Simulation summary

We ran PET-MAD-S 1.6 (machine-learned potential) on GeSc2Se2Te2 (space group R3m) and found that its ΔE<sub>f</sub> is -0.54 eV per atom. We ran optB88-vdW on BiIn3Se2Te4 (space group R3m) (remark: doubtful: it includes the strain energy of another functional's geometry) and found that its ΔE<sub>f</sub> is -0.33 eV per atom. We ran DFT (PBEsol) on Mg<sub>2</sub>HgZnO<sub>4</sub> (space group P4mm) and found that its ΔE<sub>f</sub> is -1.67 eV per atom. When CuZn<sub>2</sub>O<sub>3</sub> (space group P3m1) is calculated with DFT (r2SCAN), the ΔE<sub>f</sub> is -1.26 eV per atom. We ran WC on Zr<sub>2</sub>InC MAX phase and found that its ΔE<sub>f</sub> is -0.81 eV per atom. We ran DFT (PBEsol) on ilmenite-type zinc tin trioxide and found that its ΔE<sub>f</sub> is -1.61 eV per atom. When Zr<sub>3</sub>AlC<sub>2</sub> MAX phase (space group P6<sub>3</sub>/mmc) is calculated with DFT (PBEsol), the ΔE<sub>f</sub> is -0.82 eV per atom. We ran DFT (PBEsol) on TiMo (space group Cmme) (remark: doubtful: it includes the strain energy of another functional's geometry) and found that its ΔE<sub>f</sub> is -0.02 eV per atom. We ran r2SCAN+rVV10 on Ni3AgBi (space group P-6m2) (remark: doubtful: it includes the strain energy of another functional's geometry) and found that its ΔE<sub>f</sub> is 0.39 eV per atom. When TaNbMo<sub>4</sub>P<sub>6</sub> (space group Cm) is calculated with DFT (r2SCAN), the ΔE<sub>f</sub> is -0.81 eV per atom. When NbWSe<sub>2</sub>S<sub>2</sub> (space group P3m1) is calculated with PET-OMat-S (machine-learned potential) (remark: doubtful: it includes the strain energy of another functional's geometry), the ΔE<sub>f</sub> is -0.77 eV per atom. We ran SCAN on SrPd<sub>2</sub>As<sub>2</sub> (space group P4/nmm) (remark: doubtful: it includes the strain energy of another functional's geometry) and found that its ΔE<sub>f</sub> is -0.88 eV per atom. We ran PET-OMat-S (machine-learned potential) on NiCdGa<sub>4</sub>Bi<sub>4</sub> (space group C222) and found that its ΔE<sub>f</sub> is 0.10 eV per atom. When Sn<sub>2</sub>Si<sub>3</sub>C<sub>4</sub>Ge (space group R3m) is calculated with PET-MAD-S 1.6 (machine-learned potential) (remark: doubtful: it includes the strain energy of another functional's geometry), the ΔE<sub>f</sub> is 0.26 eV per atom. When SnGe<sub>3</sub>Te<sub>4</sub> (space group Cmmm) is calculated with DFT (r2SCAN) (remark: doubtful: it includes the strain energy of another functional's geometry), the ΔE<sub>f</sub> is -0.06 eV per atom. When GaBAs<sub>2</sub> (space group P-4m2) is calculated with r2SCAN+D4, the ΔE<sub>f</sub> is -0.09 eV per atom.